DFT results

Calculations on a trigonal C3HfNb2(0001) slab (P-3m1) (terminated by half a layer of Hf over C) with DFT (r2SCAN) yield a work function of 3.47 eV.
With DFT (r2SCAN), we obtain for the (101) surface of Ba2SrRuO6 (I4/m) (ending in O over Ba, O and O) a work function of 4.06 eV.
Calculations on the (10-11) surface of BaPt3 (R-3m) (ending in half a plane of Pt over Pt and Ba) with DFT (r2SCAN) yield a work function of 4.08 eV.
Calculations on a monoclinic AgGeS2Se(001) slab (C2/m) (terminated by S over Ge) with r2SCAN+rVV10 yield a work function of 5.71 eV.
With DFT (r2SCAN), we obtain for a tetragonal Eu5Pb3(110) slab (I4/mcm) (terminated by half a layer of Eu2Pb2 over 2 Eu) a work function of 3.51 eV.
Calculations on a tetragonal Fe2PtTi(100) slab (P4/mmm) (terminated by FePt over TiFe) with DFT (r2SCAN) yield a work function of 4.47 eV.
With DFT (r2SCAN), we obtain for an orthorhombic AuS4V2(010) slab (Imm2) (terminated by 2 S over 2 V) a work function of 5.97 eV.
With DFT (r2SCAN), we obtain for a hexagonal CMgZr2(0001) slab (P63/mmc) (terminated by Mg over Zr) a work function of 3.89 eV.
Calculations on a triclinic ordered TiGe0.125Si0.875(01-1) slab (P-1) (terminated by TiSi over TiGe) with DFT (r2SCAN) yield a work function of 3.88 eV.
With DFT (r2SCAN), we obtain for the (100) surface of Mn13Si3 (P4mm) (ending in 4 Mn over Mn3Si) a work function of 3.93 eV.
Calculations on the (301) surface of Co4Pt5 (I4/mmm) (ending in Co4Pt5 over Co4Pt5) with DFT (r2SCAN) yield a work function of 5.17 eV.
Calculations on an orthorhombic MnO8Sb2Sn(001) slab (Cmmm) (terminated by half a layer of MnO2 over SbO2) with DFT (r2SCAN) yield a work function of 5.44 eV.
With DFT (r2SCAN), we obtain for a B20 FeGe(111) slab (terminated by Fe over Ge) a work function of 4.31 eV.
Calculations on a B20 AlPt(110) slab (P213) (terminated by Al over AlPt) with DFT (r2SCAN) yield a work function of 4.65 eV.
Calculations on an orthorhombic B6Dy2Ni3(010) slab (Cmmm) (terminated by Dy over Dy) with DFT (r2SCAN) yield a work function of 2.86 eV.
Calculations on an orthorhombic Si4Y5(001) slab (Pnma) (terminated by 4 Y over Si) with DFT (r2SCAN) yield a work function of 2.96 eV.
With r2SCAN+rVV10, we obtain for an orthorhombic Sb2Sc3Te(001) slab (Immm) (terminated by half a layer of ScTe over Sb) a work function of 3.36 eV.
With DFT (r2SCAN), we obtain for the (111) surface of L12 TiPd3 (Pm-3m) (ending in TiPd3 over TiPd3) a work function of 4.96 eV.
Calculations on a tetragonal Ga2InMg2(210) slab (P4/mbm) (terminated by In over Ga) with DFT (r2SCAN) yield a work function of 3.96 eV.
With DFT (r2SCAN), we obtain for a tetragonal ordered ZnSn0.5Ge0.5N2(101) slab (I-4) (terminated by half a layer of Zn over N and Sn) a work function of 4.99 eV.
With DFT (r2SCAN), we obtain for a tetragonal ordered ZrCuSiAs0.5P0.5(101) slab (P4mm) (terminated by P over CuSi) a work function of 5.05 eV.
Calculations on a tetragonal In4Sr(001) slab (I4/mmm) (terminated by In over 2 In) with DFT (r2SCAN) yield a work function of 4.25 eV.
With DFT (r2SCAN), we obtain for the (001) surface of LuNi2Si2 (I4/mmm) (ending in half a plane of Lu over Si) a work function of 3.09 eV.
Calculations on a rhombohedral C5N3Zr8(01-12) slab (R-3m) (terminated by Zr4C3N over Zr4C2N2) with DFT (r2SCAN) yield a work function of 3.10 eV.